Calculated properties

TiMo2CN2 (P3m1, #156) was studied in HSE06, where its net magnetic moment μ equals 0.09 μB per atom. HfMo4Se10 (P-3m1, #164) (lattice fixed to that of HfSn4Se10) was studied in optB86b-vdW, where its net magnetic moment μ equals 0.22 μB per atom. TiAgAu (I4mm) was studied in WC, where its net magnetic moment μ equals 0.14 μB per atom. TiNi2Si2 (P4/mbm, #127) (lattice fixed to that of MoNi2Si2) was studied in r2SCAN (remark: doubtful), where its net magnetic moment μ equals 0.04 μB per atom. NiCo3 (Pm-3m) (on the lattice of MoCo3) was studied in r2SCAN, where its net magnetic moment μ equals 1.59 μB per atom. Rb2CrF5 (P4/mmm, #123) (+3% (001) biaxial strain) was studied in r2SCAN+rVV10, where its net magnetic moment μ equals 0.00 μB per atom. ordered VS0.5Se0.5Te (R3m, #160) (lattice fixed to that of Zr2SSeTe2) was studied in LDA, where its net magnetic moment μ equals 0.34 μB per atom. Within HSE06, rhombohedral LaFeO3 is found to have a net magnetic moment μ of 1.00 μB per atom. In experiments on LaFeO3 (orthorhombic perovskite, Pnma), the saturation moment per atom is 0.0088 μB (single crystal, in a saturating field, weak ferromagnetic moment of canted antiferromagnet, bulk). VWSe2Te2 (P3m1, #156) (lattice fixed to that of TaWSe2Te2) was studied in r2SCAN, where its net magnetic moment μ equals 0.17 μB per atom. MoNiCuAl (F-43m, #216) was studied in MS2, where its net magnetic moment μ equals 0.28 μB per atom. Within vdW-DF-cx, Heusler TiCo2Ge (+1% (110) biaxial strain) is found to have a net magnetic moment μ of 0.43 μB per atom. When unstrained TiCo2Ge (Fm-3m) is measured, the saturation moment per atom is 0.5 μB (low temperature compared to Tc, SQUID magnetometry). Within r2SCAN, Fe2CoPb (F-43m, #216) is found to have a net magnetic moment μ of 1.69 μB per atom. Fe3Cu4Ga (P4/mmm, #123) was studied in r2SCAN, where its net magnetic moment μ equals 1.03 μB per atom. Within HSE06, TiCrNiAl (F-43m, #216) (uniaxial strain ∥ [001]: +2.4%, transverse dimensions constant) is found to have a net magnetic moment μ of 1.25 μB per atom. R-phase BiFeO3 (uniaxial strain ∥ [0001]: -1.5%, transverse dimensions constant) was studied in r2SCAN, where its net magnetic moment μ equals 0.00 μB per atom. As measured, BiFeO3 (perovskite) has a saturation moment per atom of 0.01 μB (in a saturating field, 5 K, weak ferromagnetism of canted antiferromagnet, epitaxial film, SQUID magnetometry). Within r2SCAN+rVV10, CaCoSn (P4/nmm, #129) is found to have a net magnetic moment μ of 0.54 μB per atom. Within r2SCAN, Co4Al3Ge (P4/mmm, #123) (-1% (001) biaxial strain) is found to have a net magnetic moment μ of 0.21 μB per atom. Within HSE06, LiRuF6 (R-3, #148) is found to have a net magnetic moment μ of 0.38 μB per atom. Within PBE0, YCrF6 (R-3, #148) (-4.5% (0001) biaxial strain) is found to have a net magnetic moment μ of 0.38 μB per atom. Within rVV10, RuAlCl6 (R-3m, #166) (+1% [0001] uniaxial strain) (remark: not the ground state) is found to have a net magnetic moment μ of 0.00 μB per atom. Within LDA, SnVS4 (P2/m, #10) is found to have a net magnetic moment μ of 0.10 μB per atom. Within LDA, FeAsSiO (P4mm) (remark: not the ground state) is found to have a net magnetic moment μ of 0.00 μB per atom. Within PBEsol, CoMn3Ni4 (P4/mmm, #123) (remark: not the ground state) is found to have a net magnetic moment μ of 0.96 μB per atom. Within r2SCAN+SOC, Heusler NbCo2Al ((001) biaxial strain, ε_∥ = +1.6%, ε_⊥ = 0) is found to have a net magnetic moment μ of 0.50 μB per atom. Measurements on unstrained NbCo2Al (L2_1, Fm-3m) find a saturation moment per atom of 0.338 μB.